bare Ru(10$\bar{1}$0) surface, reaction Ru(EtCp)2 → C14H17Ru* + H* (by C-H scission; Ru(EtCp)2 = bis(ethylcyclopentadienyl)ruthenium) at a full inhibitor layer of (dimethylamino)trimethylsilane (bound by SiMe3(NMe2) → SiC5H14N* + ½ H2; 2.2 per nm²), 0.92 nm² supercell, gas pressure 10 Pa by transition-state theory on rev-vdW-DF2//r2SCAN+rVV10 (remark: not checked against measurements; its electronic state is in doubt; r2SCAN+rVV10's magnetism here may be an artefact; with estimated vibrations) → Arrhenius activation energy of the reaction from the adsorbed state at 250 °C 0.54 eV, log10 of the rate constant from the adsorbed state in s⁻¹ at 250 °C 8.4, log k$_b$ (base 10, backward reaction, s⁻¹) at 250 °C 6.3, decadic logarithm of the reaction probability per incident molecule at 250 °C -1.7
bare W(110), reaction C6H5S* + H2O → PhSH + OH* at a full inhibitor layer of benzenethiol (bound by PhSH → C6H5S* + ½ H2; 2.0 per nm²), 1.48 nm² cell, gas at 10 Pa by transition-state theory on r2SCAN+rVV10 (remark: this method missed its lab check on layers' densities and losses) → Arrhenius activation energy of the reaction from the adsorbed state at 250 °C 0.92 eV, log10(A / s⁻¹) for the reaction from the adsorbed state at 250 °C 11.3, log10 of the rate constant from the adsorbed state in s⁻¹ at 250 °C 2.4, log k$_b$ (base 10, backward reaction, s⁻¹) at 250 °C 11.7, k$_B$ T² d ln k$_{des}$/dT for the gaseous product at 250 °C 3.13 eV, log10 of the pre-exponential factor for product desorption in s⁻¹ at 250 °C 19.8
bare Cu(111) surface, reaction HfCp(OMe)3 → Hf(OMe)3* + C5H5* (HfCp(OMe)3 = (cyclopentadienyl)trimethoxohafnium) at a full inhibitor layer of aniline (bound by aniline → C6H6N* + ½ H2; 5.4 per nm²), less one molecule per cell,, 1.48 nm² supercell, gas pressure 10 Pa by transition-state theory on r2SCAN+rVV10 (remark: not checked against measurements; from a constrained structure, not a true saddle; the top may be a constrained point on the way into the layer; with estimated vibrations) → Arrhenius activation energy of the reaction from the adsorbed state at 250 °C 1.75 eV, log10(A / s⁻¹) for the reaction from the adsorbed state at 250 °C 10.9, log10 of the rate constant from the adsorbed state in s⁻¹ at 250 °C -6.0, log k$_b$ (base 10, backward reaction, s⁻¹) at 250 °C 4.0, base-10 logarithm of the per-site forward rate in s⁻¹ at 250 °C, assuming no reverse reaction -15.3
amorphous SiO$_2$ with 4.1 OH/nm², reaction O-H* + AlH3(NMe3) → O-AlH2(NMe3)* + H2 (AlH3(NMe3) = trihydrido(trimethylamine)aluminium), 1.45 nm² supercell, gas pressure 10 Pa by transition-state theory on HSE06-D3(BJ)//r2SCAN+rVV10 (remark: r2SCAN+rVV10 missed its lab check on sticking probabilities; one patch of a glass that a learned potential made; the slab has a lower form) → Arrhenius activation energy of the reaction from the adsorbed state at 250 °C 0.43 eV, log10 of the rate constant from the adsorbed state in s⁻¹ at 250 °C 7.7, log k$_b$ (base 10, backward reaction, s⁻¹) at 250 °C -5.0, decadic logarithm of the reaction probability per incident molecule at 250 °C 0.0
TiN(100) (clean surface), reaction [C4H10N]* + Mo(CO)6 → [C4H10N]Mo(CO)5* + CO at a full inhibitor layer of butylamine (bound by BuNH2 → C4H10N* + ½ H2; 5.6 per nm²), less one molecule per cell,, 1.78 nm² supercell, gas pressure 10 Pa by transition-state theory on optB88-vdW//r2SCAN+rVV10 (remark: not checked against measurements; from a constrained structure, not a true saddle; with estimated vibrations) → Arrhenius activation energy of the reaction from the adsorbed state at 250 °C 1.78 eV, log10 of the rate constant from the adsorbed state in s⁻¹ at 250 °C -4.0, log k$_b$ (base 10, backward reaction, s⁻¹) at 250 °C 3.7, decadic logarithm of the reaction probability per incident molecule at 250 °C -18.4
amorphous InGaZnO$_4$ with 6.9 OH/nm², reaction O-H* + MoOCl4 → O-MoOCl3* + HCl, 1.16 nm² supercell, gas pressure 10 Pa by transition-state theory on r2SCAN+rVV10 (remark: this method missed its lab check on sticking probabilities; a higher saddle may lie on the way; an unconfirmed saddle; from a constrained structure, not a true saddle; includes a rearrangement of the surface; one patch of a glass that a learned potential made; the adsorbed molecule has a nearly broken bond; the slab has a lower form; with estimated vibrations) → Arrhenius activation energy of the reaction from the adsorbed state at 250 °C 1.63 eV, log10(A / s⁻¹) for the reaction from the adsorbed state at 250 °C 13.6, log10 of the rate constant from the adsorbed state in s⁻¹ at 250 °C -2.1
hydroxylated monoclinic ZrO2(-111), with 4.5 bridging OH per nm², carrying the product of O-H* + Ru(cymene)(chd) → O-Ru(cymene)(chd·H)*, reaction Ru(cymene)(chd·H)* + H2 → RuH(cymene)(chd·H)* + H* (with that H on an atom that held the fragment), 1.33 nm² supercell, gas pressure 10 Pa by transition-state theory on rev-vdW-DF2//r2SCAN+rVV10 (remark: not checked against measurements; a lower path may exist; with estimated vibrations) → Arrhenius activation energy of the reaction from the adsorbed state at 250 °C 0.79 eV, log10 of the rate constant from the adsorbed state in s⁻¹ at 250 °C 5.0, log k$_b$ (base 10, backward reaction, s⁻¹) at 250 °C 7.9, base-10 logarithm of the per-site forward rate in s⁻¹ at 250 °C, assuming no reverse reaction -4.1
amorphous WO3 with 4.1 OH per nm² (a model of tungsten's native oxide), carrying the product of O-H* + RuCp2 → O-Ru(C5H5)* + CpH, reaction Ru(C5H5)* + H2 → RuH* + CpH, 1.46 nm² supercell, gas pressure 10 Pa by transition-state theory on rev-vdW-DF2//r2SCAN+rVV10 (remark: not checked against measurements; one patch of a glass that a learned potential made; the precursor's own reaction is doubtful; with estimated vibrations) → Arrhenius activation energy of the reaction from the adsorbed state at 250 °C 1.11 eV, log10 of the rate constant from the adsorbed state in s⁻¹ at 250 °C -0.9, log k$_b$ (base 10, backward reaction, s⁻¹) at 250 °C 5.5, k$_B$ T² d ln k$_{des}$/dT for the gaseous product at 250 °C 3.13 eV, log10(k$_{des}$/s⁻¹) of the gaseous product at 250 °C -12.0, base-10 logarithm of the per-site forward rate in s⁻¹ at 250 °C, assuming no reverse reaction -7.9
amorphous Al$_2$O$_3$ with 7.2 OH/nm², reaction O-H* + ZnEt2 → O-ZnEt* + C2H6 (ZnEt2 = diethylzinc) at a full inhibitor layer of (dimethylamino)trimethylsilane (bound by SiMe3(NMe2) + H* → SiC3H9* + C2H7N; 2.7 per nm²), less one molecule per cell,, 1.11 nm² supercell, gas pressure 10 Pa by transition-state theory on optB88-vdW//r2SCAN+rVV10 (remark: not checked against measurements; one patch of a glass that a learned potential made; the slab has a lower form; with estimated vibrations) → Arrhenius activation energy of the reaction from the adsorbed state at 250 °C 0.44 eV, log10 of the rate constant from the adsorbed state in s⁻¹ at 250 °C 8.9, log k$_b$ (base 10, backward reaction, s⁻¹) at 250 °C -5.4, k$_B$ T² d ln k$_{des}$/dT for the gaseous product at 250 °C 0.44 eV, log10(k$_{des}$/s⁻¹) of the gaseous product at 250 °C 10.7, decadic logarithm of the reaction probability per incident molecule at 250 °C 0.0
NiAl(110) (clean surface), reaction HfCl4 → HfCl3* + Cl* at a full inhibitor layer of butanethiol (bound by BuSH → C4H9S* + ½ H2; 6.5 per nm²), less one molecule per cell,, 0.92 nm² supercell, gas pressure 10 Pa by transition-state theory on rev-vdW-DF2//r2SCAN+rVV10 (remark: not checked against measurements; the reference layer relaxed to a lower form; with estimated vibrations) → Arrhenius activation energy of the reaction from the adsorbed state at 250 °C 1.61 eV, log10 of the rate constant from the adsorbed state in s⁻¹ at 250 °C -3.0, log k$_b$ (base 10, backward reaction, s⁻¹) at 250 °C 0.5, base-10 logarithm of the per-site forward rate in s⁻¹ at 250 °C, assuming no reverse reaction -13.1
amorphous HfO$_2$ with 6.7 OH/nm², reaction C2H5S* + H2O → EtSH + OH* at a full inhibitor layer of ethanethiol (bound by EtSH + OH* → C2H5S* + H2O; 3.3 per nm²), 1.19 nm² supercell, gas pressure 10 Pa by transition-state theory on HSE06-D3(BJ)//r2SCAN+rVV10 (remark: r2SCAN+rVV10 missed its lab check on layers' densities and losses; one patch of a glass that a learned potential made; the reference surface relaxed to a lower form; the saddle may be that of another motion) → Arrhenius activation energy of the reaction from the adsorbed state at 250 °C 0.60 eV, log10 of the rate constant from the adsorbed state in s⁻¹ at 250 °C 5.7, log k$_b$ (base 10, backward reaction, s⁻¹) at 250 °C 6.7, decadic logarithm of the reaction probability per incident molecule at 250 °C -5.6
β-Si$_3$N$_4$(0001) with 6.0 Si-H/nm² and 6.0 NH/nm², reaction Si-H* + Ru(EtCp)2 → Si-Ru(EtCp)* + EtCpH (Ru(EtCp)2 = bis(ethylcyclopentadienyl)ruthenium), 1.50 nm² supercell, gas pressure 10 Pa by transition-state theory on ωB97M-V//r2SCAN+rVV10 (remark: r2SCAN+rVV10 missed its lab check on sticking probabilities) → Arrhenius activation energy of the reaction from the adsorbed state at 250 °C 3.13 eV, log10 of the rate constant from the adsorbed state in s⁻¹ at 250 °C -17.6, log k$_b$ (base 10, backward reaction, s⁻¹) at 250 °C 6.1, decadic logarithm of the reaction probability per incident molecule at 250 °C -27.4